Calculated properties

Ru-Rh-Ni-Ga compound Ru2RhNi2Ga5 [R-3m], under uniaxial strain of -0.5% in the [0001] direction
functional: DFT-r2SCAN
mean transverse strain: 0.142 %

potassium cobalt trifluoride [P4/mmm], under uniaxial strain of -0.75% in the [001] direction
functional: DFT-r2SCAN
mean transverse strain: 0.158 %

aluminum gallium nitride (AlGaN2) [P3m1], under uniaxial strain of -2.4% in the [0001] direction
functional: DFT-PBEsol
mean transverse strain: 0.515 %

cesium copper cobalt sulfide (CsCuCoS2) [I-4m2], under uniaxial strain of +4.5% in the [001] direction
functional: DFT-PBEsol
mean transverse strain: -0.971 %

URhAl [P-62m], +0.75% uniaxial strain along [0001]
functional: DFT-PBEsol
mean transverse strain: -0.333 %

Mg2SiS4 [P-3m1], -1% uniaxial strain along [11-20]
functional: DFT-HSE06
mean transverse strain: 0.310 %

Ti-In-Ga compound Ti5In4Ga [P4/mmm], under uniaxial strain of -1.5% in the [110] direction
functional: DFT-r2SCAN
mean transverse strain: 0.484 %

FeCuLuBaO5 [P4mm], under uniaxial strain of +1.5% in the [110] direction
functional: DFT-r2SCAN
remark: not the ground state
mean transverse strain: -0.520 %

Y5Ti3N8 [R-3m], +0.8% uniaxial strain along [1-100]
functional: DFT-r2SCAN
mean transverse strain: -0.165 %

tantalum vanadium tin selenide (Ta2VSnSe8) [P3m1], under uniaxial strain of -1% in the [11-20] direction
functional: r2SCAN+rVV10
mean transverse strain: 0.316 %

Ge3Si4C3 [R3m], under uniaxial strain of +1.5% in the [11-20] direction
functional: DFT-r2SCAN
mean transverse strain: -0.279 %

sulphur [P3221], under uniaxial strain of +0.5% in the [0001] direction
functional: HSE06+D3
mean transverse strain: -0.111 %

MgHf4N5 [I4/m], +1.5% uniaxial strain along [001]
functional: DFT-r2SCAN
mean transverse strain: -0.244 %

zirconium nitride (Zr6N) [P-31m], under uniaxial strain of +0.5% in the [11-20] direction
functional: DFT-r2SCAN
mean transverse strain: -0.133 %

Ta-Ru compound TaRu8 [I4/mmm], under uniaxial strain of -0.5% in the [001] direction
functional: DFT-r2SCAN
mean transverse strain: 0.168 %

WVCN [P3m1], under uniaxial strain of -0.8% in the [1-100] direction
functional: DFT-r2SCAN
mean transverse strain: 0.204 %

Ta-Nb compound Ta5Nb4 [I4/mmm], under uniaxial strain of +1.5% in the [001] direction
functional: DFT-r2SCAN
mean transverse strain: -0.513 %

černýite (CCdTS), under uniaxial strain of +0.5% in the [110] direction
functional: DFT-HSE06
mean transverse strain: -0.159 %

Ru2BaSiP [I4mm], under uniaxial strain of -2% in the [001] direction
functional: DFT-r2SCAN
mean transverse strain: 0.360 %

TlHf2C MAX phase, under uniaxial strain of -1.5% in the [0001] direction
functional: DFT-r2SCAN
mean transverse strain: 0.302 %

strontium cobalt germanide (Sr2CoGe) [R3m], under uniaxial strain of +1% in the [0001] direction
functional: DFT-r2SCAN
mean transverse strain: -0.069 %

Zr4NO [I41md], under uniaxial strain of -1% in the [001] direction
functional: DFT-r2SCAN
mean transverse strain: 0.220 %

In6P3AsSb2 [P3m1], under uniaxial strain of +2% in the [0001] direction
functional: DFT-r2SCAN
mean transverse strain: -0.442 %

layered lithium chromite [R-3m], under uniaxial strain of +0.8% in the [0001] direction
functional: DFT-PBEsol
remark: not the ground state
mean transverse strain: -0.109 %

strontium palladium zinc germanide (Sr2Pd3ZnGe4) [P-4m2], under uniaxial strain of +1% in the [001] direction
functional: DFT-r2SCAN
mean transverse strain: -0.387 %

Mn-Ni-Ga compound MnNi6Ga [P4/mmm], under uniaxial strain of -1.6% in the [001] direction
functional: DFT-PBEsol
mean transverse strain: 0.637 %

Mg-Sc-Ni compound Mg4Sc5Ni [P4/mmm], under uniaxial strain of +1% in the [001] direction
functional: DFT-r2SCAN
mean transverse strain: -0.341 %

Co-Pt-Pd compound Co2PtPd [P4/mmm], under uniaxial strain of +1% in the [001] direction
functional: DFT-PBEsol
mean transverse strain: -0.309 %

Nb-Ni compound Nb7Ni [R-3m], under uniaxial strain of +1% in the [11-20] direction
functional: DFT-r2SCAN
mean transverse strain: -0.354 %

Y3PdZn2 [P4/mmm], +2.4% uniaxial strain along [001]
functional: DFT-r2SCAN
mean transverse strain: -0.711 %

GaAl4N4As [I-4m2], under uniaxial strain of +3% in the [001] direction
functional: DFT-r2SCAN
mean transverse strain: -1.028 %

WSbBi [I4/mmm], under uniaxial strain of -0.8% in the [001] direction
functional: r2SCAN+rVV10
mean transverse strain: 0.104 %